Relaxed structures from a DFT study of the reaction H2O(g) → OH* + H* (dissociative adsorption) at the two atoms of one dimer (bare Ge and bare Ge) on otherwise Cl-covered Ge(001)-2×1

They can include metastable forms and reference structures, such as a clean host or a free molecule. Learned potentials proposed many of the starting structures, and made any amorphous part.

A slab (Cl14Ge112H34O), relaxed in r2SCAN+rVV10 with the first 64 atoms held:
161
Lattice="16.001 0 0 0 16.001 0 0 0 25" pbc="T T F"
H 2 0.829 6
H 6 0.829 6
H 10.001 0.829 6
H 14.001 0.829 6
H 2 3.171 6
H 6 3.171 6
H 10.001 3.171 6
H 14.001 3.171 6
H 2 4.829 6
H 6 4.829 6
H 10.001 4.829 6
H 14.001 4.829 6
H 2 7.171 6
H 6 7.171 6
H 10.001 7.171 6
H 14.001 7.171 6
H 2 8.83 6
H 6 8.83 6
H 10.001 8.83 6
H 14.001 8.83 6
H 2 11.172 6
H 6 11.172 6
H 10.001 11.172 6
H 14.001 11.172 6
H 2 12.83 6
H 6 12.83 6
H 10.001 12.83 6
H 14.001 12.83 6
H 2 15.172 6
H 6 15.172 6
H 10.001 15.172 6
H 14.001 15.172 6
Ge 2 2 7
Ge 6 2 7
Ge 10.001 2 7
Ge 14.001 2 7
Ge 2 6 7
Ge 6 6 7
Ge 10.001 6 7
Ge 14.001 6 7
Ge 2 10.001 7
Ge 6 10.001 7
Ge 10.001 10.001 7
Ge 14.001 10.001 7
Ge 2 14.001 7
Ge 6 14.001 7
Ge 10.001 14.001 7
Ge 14.001 14.001 7
Ge 0 2 8.414
Ge 4 2 8.414
Ge 8.001 2 8.414
Ge 12.001 2 8.414
Ge 0 6 8.414
Ge 4 6 8.414
Ge 8.001 6 8.414
Ge 12.001 6 8.414
Ge 0 10.001 8.414
Ge 4 10.001 8.414
Ge 8.001 10.001 8.414
Ge 12.001 10.001 8.414
Ge 0 14.001 8.414
Ge 4 14.001 8.414
Ge 8.001 14.001 8.414
Ge 12.001 14.001 8.414
Ge 4.029 0 9.825
Ge 7.977 0.001 9.825
Ge 12.023 0.001 9.829
Ge 15.971 0 9.823
Ge 4.024 3.998 9.818
Ge 7.984 3.999 9.82
Ge 12.038 3.997 9.822
Ge 15.963 4.002 9.827
Ge 4.022 8.002 9.815
Ge 7.981 8.002 9.812
Ge 12.041 8.005 9.818
Ge 15.964 8.001 9.82
Ge 4.026 12 9.824
Ge 7.983 12.001 9.825
Ge 12.023 11.997 9.835
Ge 15.958 11.998 9.829
Ge 1.994 8.001 11.148
Ge 10.009 8.013 11.139
Ge 1.999 -0.001 11.159
Ge 9.997 0.002 11.178
Ge 1.995 3.996 11.154
Ge 10.014 3.995 11.157
Ge 1.991 12.004 11.154
Ge 9.998 11.988 11.187
Ge 6.005 -0.001 11.311
Ge 14 -0.001 11.314
Ge 6.005 3.987 11.289
Ge 13.997 4.02 11.334
Ge 6.001 8.007 11.28
Ge 14.006 8.003 11.322
Ge 6.008 12.009 11.301
Ge 13.99 11.978 11.338
Ge 1.996 1.999 12.535
Ge 1.991 6.002 12.522
Ge 10.071 6.014 12.494
Ge 1.982 10 12.523
Ge 1.997 14 12.537
Ge 9.997 2.009 12.558
Ge 10.019 9.976 12.564
Ge 10.001 13.999 12.553
Ge 6.005 6 12.709
Ge 6.012 10 12.74
Ge 6.004 2.002 12.767
Ge 13.995 2.003 12.768
Ge 13.966 6.024 12.807
Ge 13.951 9.975 12.817
Ge 6.007 14.001 12.769
Ge 13.992 13.998 12.769
Ge 3.927 5.982 14.029
Ge 8.119 6.02 13.954
Ge 3.917 10.021 14.028
Ge 0.086 2 14.081
Ge 3.912 1.996 14.072
Ge 8.078 2.009 14.114
Ge 11.913 2.011 14.098
Ge 0.095 6.013 14.086
Ge 11.882 6.182 14.149
Ge 0.086 9.988 14.089
Ge 8.077 9.982 14.092
Ge 0.085 14 14.08
Ge 3.913 14.002 14.075
Ge 8.088 13.995 14.099
Ge 11.912 13.984 14.099
Ge 11.868 9.819 14.174
Ge 8.925 7.961 15.212
Ge 0.739 -0.001 15.335
Ge 3.26 -0.001 15.332
Ge 0.746 4.005 15.329
Ge 3.267 4.003 15.315
Ge 8.782 4.07 15.252
Ge 11.306 4.075 15.279
Ge 3.341 8.002 15.263
Ge 11.295 11.932 15.3
Ge 0.741 11.996 15.33
Ge 3.261 11.998 15.32
Ge 8.769 11.982 15.325
Ge 11.272 15.999 15.347
Ge 8.747 0 15.351
Ge 0.798 8 15.359
Ge 11.435 7.985 15.882
H 6.871 7.921 16.906
O 7.816 7.677 16.953
H 7.841 6.725 17.198
Cl 4.431 8.006 17.182
Cl 4.03 4.043 17.333
Cl 11.937 4.068 17.348
Cl 8.017 4.449 17.296
Cl 4.014 11.959 17.339
Cl 0.008 0.001 17.359
Cl 4.005 0.002 17.352
Cl 8.017 0.029 17.378
Cl 11.995 0.008 17.374
Cl 0.03 4.002 17.36
Cl 0.088 7.997 17.395
Cl 8.018 11.906 17.352
Cl 0.026 12 17.361
Cl 11.975 11.96 17.353

A slab (Cl14Ge112H34O), relaxed in r2SCAN+rVV10 with the first 64 atoms held:
161
Lattice="16.001 0 0 0 16.001 0 0 0 25" pbc="T T F"
H 2 0.829 6
H 6 0.829 6
H 10.001 0.829 6
H 14.001 0.829 6
H 2 3.171 6
H 6 3.171 6
H 10.001 3.171 6
H 14.001 3.171 6
H 2 4.829 6
H 6 4.829 6
H 10.001 4.829 6
H 14.001 4.829 6
H 2 7.171 6
H 6 7.171 6
H 10.001 7.171 6
H 14.001 7.171 6
H 2 8.83 6
H 6 8.83 6
H 10.001 8.83 6
H 14.001 8.83 6
H 2 11.172 6
H 6 11.172 6
H 10.001 11.172 6
H 14.001 11.172 6
H 2 12.83 6
H 6 12.83 6
H 10.001 12.83 6
H 14.001 12.83 6
H 2 15.172 6
H 6 15.172 6
H 10.001 15.172 6
H 14.001 15.172 6
Ge 2 2 7
Ge 6 2 7
Ge 10.001 2 7
Ge 14.001 2 7
Ge 2 6 7
Ge 6 6 7
Ge 10.001 6 7
Ge 14.001 6 7
Ge 2 10.001 7
Ge 6 10.001 7
Ge 10.001 10.001 7
Ge 14.001 10.001 7
Ge 2 14.001 7
Ge 6 14.001 7
Ge 10.001 14.001 7
Ge 14.001 14.001 7
Ge 0 2 8.414
Ge 4 2 8.414
Ge 8.001 2 8.414
Ge 12.001 2 8.414
Ge 0 6 8.414
Ge 4 6 8.414
Ge 8.001 6 8.414
Ge 12.001 6 8.414
Ge 0 10.001 8.414
Ge 4 10.001 8.414
Ge 8.001 10.001 8.414
Ge 12.001 10.001 8.414
Ge 0 14.001 8.414
Ge 4 14.001 8.414
Ge 8.001 14.001 8.414
Ge 12.001 14.001 8.414
Ge 4.029 0 9.826
Ge 7.976 0 9.827
Ge 12.02 -0.002 9.831
Ge 15.97 0 9.822
Ge 4.027 4 9.825
Ge 7.977 4.001 9.827
Ge 12.023 4 9.829
Ge 15.963 4.002 9.827
Ge 4.022 7.999 9.817
Ge 7.978 8 9.814
Ge 12.043 7.997 9.815
Ge 15.971 8 9.82
Ge 4.026 12.002 9.821
Ge 7.979 12.001 9.823
Ge 12.034 12.005 9.819
Ge 15.967 11.999 9.826
Ge 10.011 7.991 11.133
Ge 1.998 0 11.159
Ge 9.993 -0.001 11.184
Ge 1.995 3.999 11.157
Ge 9.998 4.006 11.178
Ge 1.998 7.999 11.155
Ge 1.998 12.001 11.157
Ge 10.011 12.008 11.156
Ge 6.005 0.001 11.316
Ge 13.999 0 11.311
Ge 6.004 4 11.312
Ge 13.99 4.015 11.324
Ge 5.998 7.995 11.288
Ge 14.009 7.998 11.313
Ge 6.002 12.005 11.303
Ge 13.995 11.988 11.321
Ge 1.996 2 12.535
Ge 1.994 6 12.532
Ge 10.028 6.02 12.543
Ge 2 10 12.53
Ge 10.067 9.99 12.492
Ge 1.995 14 12.533
Ge 9.996 2.005 12.559
Ge 9.993 13.99 12.562
Ge 5.995 9.991 12.734
Ge 6.004 2.002 12.775
Ge 13.995 2.002 12.765
Ge 6.002 6.01 12.758
Ge 13.957 6.014 12.79
Ge 13.968 9.987 12.783
Ge 6.001 13.997 12.773
Ge 13.996 13.998 12.764
Ge 8.122 9.977 13.969
Ge 0.084 2.002 14.078
Ge 3.908 2 14.076
Ge 8.084 2.01 14.114
Ge 11.916 2.015 14.095
Ge 0.075 6.002 14.067
Ge 3.91 5.999 14.07
Ge 8.093 6.027 14.073
Ge 11.884 6.171 14.143
Ge 11.894 9.828 14.128
Ge 0.081 9.998 14.065
Ge 3.916 10 14.07
Ge 0.085 13.999 14.078
Ge 3.906 14.003 14.075
Ge 8.076 13.99 14.123
Ge 11.916 13.99 14.094
Ge 9.001 8.031 15.171
Ge 0.736 0 15.332
Ge 3.256 0.001 15.332
Ge 11.276 0.001 15.346
Ge 0.735 4.007 15.328
Ge 3.256 4.002 15.327
Ge 8.784 4.037 15.315
Ge 11.309 4.071 15.289
Ge 0.736 8 15.322
Ge 3.26 8 15.322
Ge 8.795 11.928 15.26
Ge 11.318 11.925 15.277
Ge 0.738 11.993 15.327
Ge 3.26 12 15.324
Ge 8.752 0.001 15.356
Ge 11.486 8.009 15.84
O 7.908 8.322 16.927
H 7.939 9.26 17.218
Cl 4.003 4.006 17.349
Cl 11.983 4.062 17.345
Cl 4.034 8.004 17.342
Cl 15.976 8.003 17.34
Cl 8.049 11.533 17.312
Cl 11.954 11.925 17.345
Cl 4.014 11.996 17.345
Cl 0.009 4.004 17.355
Cl 8.06 4.212 17.358
Cl 0.011 11.993 17.354
Cl 0.001 15.998 17.355
Cl 4.001 15.999 17.352
Cl 8.03 15.982 17.389
Cl 12.001 15.996 17.373
H 8.132 7.756 17.679
